Calculated properties

When SnGeCSi5 [Amm2] is calculated with PBE (remark: doubtful: the cell and its end members may not have kept one structure), the energy relative to the composition-weighted average of SnGe2Si5 and SnC2Si5 in their Amm2 forms is 164.6 meV/atom.